DFT results

## LaGeH (Pnma)
r²SCAN results
volume: 18.4 Å³/atom

## ordered Cd0.8Zn0.2S (R3m)
r²SCAN results
electronic permittivity: 5.51
lowest optical vibration at Γ: 29 cm⁻¹
top vibration frequency: 329 cm⁻¹

## AlB2-type NbB2
r²SCAN results
width of the hyperbolic range of photon energy: 0.00 eV
chroma C*: 7
lightness L*: 87
redness a*: -4
yellowness b*: 6
least plasma energy over polarisations: 8.53 eV

## HgC4F6 (P-1), (101) facet
r2SCAN+rVV10 results
surface energy: 0.14 J/m2